Calculated properties

| formula | space group | case | functional | remark | result |
|---|---|---|---|---|---|
| NaKCl2 | R-3m | on the lattice of NaAgCl2 | PBE | - | static k value 4 |
| PdNi3Ge2Si2 | Pm | -3% strain applied along the [100] axis | PET-OMat-S (machine-learned potential) | - | atomic volume 14 Å³/atom |
| rock-salt SnSb | Fm-3m | -1% uniaxial strain along [111] | WC | doubtful: the k-mesh, or the interpolation on it, may be too coarse | density of states within about 0.2 eV of the Fermi energy 0.489 states/eV per atom; mean Fermi speed 12.89 10⁵ m/s |
| ordered Sn0.5Ge0.5 | Pmma | +1.6% [100] uniaxial strain, lateral dimensions fixed | GFN1-xTB (tight binding) | - | energy difference ΔE with respect to the unstrained lattice 2.125 meV atom⁻¹; longitudinal stress in uniaxial tension (+) or compression (−) 1.329 GPa |